First-principles data

Crystal, Symmetry, System, Method, Result
MnNiAs, No. 160, -, DFT (r2SCAN), calculated density 7.27 g cm⁻³; energy above the convex hull of competing phases 43 meV/atom; cohesive energy per atom 3.96 eV per atom; electronic density of states at the Fermi level N(EF) 0.33 per eV per atom
KCoO2, No. 122, "gap: HSE06, wavelength: 589, thickness: 500", "r2SCAN+U with independent particles and HSE06's gap, where absorption reaches 1 per μm", photon energy at which the absorption coefficient reaches 1 μm⁻¹ 2.79 eV